Formula, Case, Functional, Remark, Energy of the heaped or upright form less the flat-lying form [eV]
2-atom Ir nanocluster on adsorbate-free beta-Mo₂N(001), unreacted adsorbed state, RPBE, the same calculation in r2SCAN+rVV10 missed its lab check; rests on an intact structure that is metastable against reacting with the surface, 1.19